* Fm-3m Fe3Si(111) on R-3m NaYS2(0001), fit 2: r²SCAN+rVV10 minimum distance across the interface d_min 2.45 Å, potential step due to the interface dipole 2.89 eV
* Al(111) deposited on rhombohedral Ga2O3(0001): r²SCAN+rVV10 minimum distance across the interface d_min 1.86 Å, potential step due to the interface dipole 0.895 eV
* P4/mmm CoPt(100) on P-4m2 InGaSb2(100) [zincblende (110)]: r²SCAN+rVV10 minimum distance across the interface d_min 2.49 Å, potential step due to the interface dipole 0.339 eV
* NbAs(001) deposited on SiO2(001) (P43212): r²SCAN+rVV10 minimum distance across the interface d_min 2.04 Å
* Ir(100) deposited on RbLaO2(10-14): r²SCAN+rVV10 minimum distance across the interface d_min 2.04 Å, potential step due to the interface dipole 3.82 eV
* cubic C(111) deposited on Mg4Nb2O9(0001): r²SCAN+rVV10 minimum distance across the interface d_min 2.17 Å
* P4mm BaTiO3(100) on Fdd2 Au2O3(110): r²SCAN+rVV10 minimum distance across the interface d_min 2.04 Å, potential step due to the interface dipole -4.92 eV
* Mo5Ge3(100) deposited on Sr2Si(100), coincidence cell 2: r²SCAN+rVV10 minimum distance across the interface d_min 2.55 Å, potential step due to the interface dipole 2.15 eV
* Ti3Al(0001) deposited on Ba2ZrS4(001): r²SCAN+rVV10 minimum distance across the interface d_min 2.35 Å, potential step due to the interface dipole 2.06 eV
* HoS(100) deposited on CuAlTe2(103), coincidence cell 2: r²SCAN+rVV10 minimum distance across the interface d_min 2.97 Å, potential step due to the interface dipole -2.40 eV
* Ir2Si(001) deposited on ZnCN2(110): r²SCAN+rVV10 minimum distance across the interface d_min 1.84 Å, potential step due to the interface dipole -0.0624 eV
* P4/mmm NbIr(110) on F-43m AlP(110): r²SCAN+rVV10 minimum distance across the interface d_min 2.40 Å, potential step due to the interface dipole -0.0195 eV